Within PBE+D3, the (100) facet of Bi2O2S in #139 (5.7-Å-thick slab) is found to have a surface energy γ of 1.0 J m-2.

The (11-20) surface of AuCu in P-6m2 (8.6 Å film) was studied in GGA-PBEsol, where its D(E) averaged from about 0.2 eV below to about 0.2 eV above EF equals 0.342 states/eV per atom.

Within GGA-PBEsol, InGaAl2P3As in #46 (remark: doubtful: it includes the strain energy of another functional's geometry) is found to have a ΔE_mix vs. Amm2 Ga2Al2P3As and Amm2 In2Al2P3As of 6.840 meV/atom.

A Vac_Sb^{0} center (site 1 of 2) in In4PAsSb2 in #25 (calculated in a cell of 32 atoms) was studied in LDA, where its calculated energy gap between occupied and unoccupied states equals 0.000 eV.

Within GGA-PBEsol, the (100) facet of GeSiO4 in #31 (7.0-Å-thick slab) is found to have an E_vac − E_VBM of 6.9 eV.

The (001) facet of TiGe2O6 in #5 (17.6-Å-thick slab) was studied in GGA-PBE, where its E_vac − E_VBM equals 8.1 eV.

Fe3CoPdNi in #38 was studied in PET-OMat-S (machine-learned potential), where its enthalpy of formation equals 0.0 eV atom⁻¹.

The (11-20) facet of ScCuS2 in #156 (3.8-Å-thick slab) was studied in PW91 (remark: doubtful: it includes the strain energy of another functional's geometry), where its surface energy γ equals 0.5 J m-2.

A 2D sheet of BiSb3S3Te3 in #8 (2-layer) was studied in LDA, where its cleavage energy Ecl equals 0.4 J m-2.

Within PW91, a Vac_Ni^{0} center in CoNi3Si8 in #221 (calculated in a cell of 24 atoms) is found to have a D(E) averaged from about 0.4 eV below to about 0.4 eV above EF of 0.258 states/eV per atom.

Mg4PBr5 in P-62m was studied in PBE0@PBE, where its calculated VBM–CBM gap equals 3.6 eV.

Within GGA-PBEsol, the (010) facet of Ta2CSe in #44 (9.7-Å-thick slab) is found to have a work function Φ of 4.6 eV.

Within GGA-PBE, the (10-10) facet of WN in #186 (7.6-Å-thick slab) is found to have a surface energy γ of 1.3 J m-2.

An As_Si center (next to 5 Si, 3 Ta and 2 Ti) in Ta3TiSi8 in #21 (dopant: As, 6.25%) was studied in r²SCAN, where its D(E) averaged from about 0.4 eV below to about 0.4 eV above EF equals 0.273 states/eV per atom.

The (100) facet of γ-TiCu in #129 (4.7-Å-thick slab) was studied in SevenNet-l3i5 (machine-learned potential), where its surface energy γ equals 1.8 J m-2.

Within GGA-PBE, the (001) facet of B20 CoGe (9.2-Å-thick slab) is found to have a work function Φ of 4.2 eV.